Simulation summary

Compound	Symmetry	Case	Theory	Remark	Result
PtNiGeSi	-	thin (110)-oriented layer, about 7 Å thick ({110} on the underlying tetragonal axes)	PBE	-	electron work function 4.88 eV
andalusite (Al$_2$SiO$_5$)	-	substitutional Ge impurity at the Al site (Ge$_\text{Al}$) (6-fold site), 1 in 8	PBEsol	doubtful	total spin magnetic moment of the cell 0.499 Bohr magnetons; largest local spin magnetic moment μ$_{spin}$ 0.183 Bohr magnetons
Co3Ge2	P-6m2	-	SCAN	-	net magnetic moment μ 0.57 μ_B/atom
SrCdSi$_3$	I4mm	-	PBE	-	lattice constant a 4.639 Å; lattice constant c 10.04 Å; ρ 4.368 g cm⁻³; mean nearest-neighbour (NN) spacing 2.708 Å; minimum interatomic distance 2.513 Å